formula & symmetry & system & functional & remark & binding energy of interstitial O to the vacancy (positive if they attract, without zero-point energy) [eV] & binding energy of interstitial O to the vacancy (positive if they attract, with zero-point energy from r2SCAN) [eV] \\
\hline
nickel disilicide & #225 & O bound to the Ni vacancy, nearest neighbors of O: 2 Si & r2SCAN+rVV10 on rescaled r2SCAN geometries & not checked against measurements & 1.11 & 1.12 \\